Computed values

r²SCAN gives Mg14ZrAl in Amm2 an interband ε2 (0.5 eV) of 149, an interband ε2 (0.75 eV) of 93, an interband ε2 (1 eV) of 61, an interband ε2 (1.25 eV) of 51, an interband ε2 (1.5 eV) of 36 and an interband ε2 (2 eV) of 19.
r²SCAN predicts that ordered Sn0.5Ge0.5P in Ima2 has an interband ε2 (3 eV) of 20 and an interband ε2 (5 eV) of 11.
r2SCAN+U gives Cr2CuO8W in Cmmm an interband ε2 (3 eV) of 2.5 and an interband ε2 (5 eV) of 6.5.
r²SCAN predicts that Ba2GaZn3 in Fmmm has an interband ε2 (0.5 eV) of 74, an interband ε2 (0.75 eV) of 39, an interband ε2 (1 eV) of 33, an interband ε2 (1.25 eV) of 27, an interband ε2 (1.5 eV) of 17 and an interband ε2 (2 eV) of 7.0.
r²SCAN gives SrNb2Ir2 in I4/mmm an interband ε2 (0.5 eV) of 32, an interband ε2 (0.75 eV) of 41, an interband ε2 (1 eV) of 31, an interband ε2 (1.25 eV) of 18, an interband ε2 (1.5 eV) of 16 and an interband ε2 (2 eV) of 14.
r²SCAN gives Ga2IrRh in P4/mmm an interband ε2 (0.5 eV) of 12, an interband ε2 (0.75 eV) of 20, an interband ε2 (1 eV) of 26, an interband ε2 (1.25 eV) of 24, an interband ε2 (1.5 eV) of 16 and an interband ε2 (2 eV) of 16.
r²SCAN gives LaRh3Sn2 in P6mm an interband ε2 (0.5 eV) of 22, an interband ε2 (0.75 eV) of 17, an interband ε2 (1 eV) of 28, an interband ε2 (1.25 eV) of 31, an interband ε2 (1.5 eV) of 23 and an interband ε2 (2 eV) of 14.
r2SCAN+rVV10 predicts that AsGeTe2 in Pmmm has an interband ε2 (3 eV) of 6.7 and an interband ε2 (5 eV) of 0.94.
r²SCAN gives Pt2ScSn in Fm-3m an interband ε2 (3 eV) of 8.1 and an interband ε2 (5 eV) of 13.
r²SCAN gives NiRuSi2 in P21 an interband ε2 (3 eV) of 16 and an interband ε2 (5 eV) of 13.
r²SCAN predicts that C4N3OTi8 in R-3m has an interband ε2 (3 eV) of 9.3 and an interband ε2 (5 eV) of 9.3.
r²SCAN predicts that CoNi2Sn4 in C2/m has an interband ε2 (0.5 eV) of 48, an interband ε2 (0.75 eV) of 26, an interband ε2 (1 eV) of 24, an interband ε2 (1.25 eV) of 25, an interband ε2 (1.5 eV) of 22 and an interband ε2 (2 eV) of 20.
r²SCAN gives AlS4Y5 in I4/m an interband ε2 (3 eV) of 6.9 and an interband ε2 (5 eV) of 4.7.
r²SCAN gives CuNiCoS4 in Imma an interband ε2 (0.5 eV) of 12, an interband ε2 (0.75 eV) of 16, an interband ε2 (1 eV) of 18, an interband ε2 (1.25 eV) of 19, an interband ε2 (1.5 eV) of 19 and an interband ε2 (2 eV) of 15.
r2SCAN+rVV10 gives PtSe4Sn5 in I4/mmm an interband ε2 (0.5 eV) of 38, an interband ε2 (0.75 eV) of 30, an interband ε2 (1 eV) of 31, an interband ε2 (1.25 eV) of 33, an interband ε2 (1.5 eV) of 35 and an interband ε2 (2 eV) of 31.
r²SCAN predicts that La12Ni6Zn in Im-3 has an interband ε2 (0.5 eV) of 93, an interband ε2 (0.75 eV) of 67, an interband ε2 (1 eV) of 54, an interband ε2 (1.25 eV) of 37, an interband ε2 (1.5 eV) of 28 and an interband ε2 (2 eV) of 16.
r²SCAN predicts that As3Rh6ScSi in P-6m2 has an interband ε2 (0.5 eV) of 49, an interband ε2 (0.75 eV) of 34, an interband ε2 (1 eV) of 20, an interband ε2 (1.25 eV) of 24, an interband ε2 (1.5 eV) of 24 and an interband ε2 (2 eV) of 22.
r²SCAN gives CuPtSi in F-43m an interband ε2 (0.5 eV) of 68, an interband ε2 (0.75 eV) of 33, an interband ε2 (1 eV) of 27, an interband ε2 (1.25 eV) of 13, an interband ε2 (1.5 eV) of 6.0 and an interband ε2 (2 eV) of 2.8.
r²SCAN gives NiTi4Zr in P4/mmm an interband ε2 (0.5 eV) of 87, an interband ε2 (0.75 eV) of 60, an interband ε2 (1 eV) of 51, an interband ε2 (1.25 eV) of 44, an interband ε2 (1.5 eV) of 33 and an interband ε2 (2 eV) of 20.
r2SCAN+rVV10 gives KS2U in R-3m an interband ε2 (3 eV) of 0.22 and an interband ε2 (5 eV) of 5.0.
r²SCAN predicts that Zr2CuAs3 in P-4m2 has an interband ε2 (3 eV) of 13 and an interband ε2 (5 eV) of 13.
r²SCAN predicts that Ge2LaMgMn in I-4m2 has an interband ε2 (0.5 eV) of 42, an interband ε2 (0.75 eV) of 30, an interband ε2 (1 eV) of 23, an interband ε2 (1.25 eV) of 19, an interband ε2 (1.5 eV) of 18 and an interband ε2 (2 eV) of 19.
r²SCAN gives Ag3Ba3Pt2 in Cmcm an interband ε2 (0.5 eV) of 28, an interband ε2 (0.75 eV) of 37, an interband ε2 (1 eV) of 20, an interband ε2 (1.25 eV) of 18, an interband ε2 (1.5 eV) of 18 and an interband ε2 (2 eV) of 10.
r²SCAN predicts that Al2CuIr in Cmme has an interband ε2 (0.5 eV) of 0.06, an interband ε2 (0.75 eV) of 2.3, an interband ε2 (1 eV) of 5.8, an interband ε2 (1.25 eV) of 10, an interband ε2 (1.5 eV) of 16 and an interband ε2 (2 eV) of 27.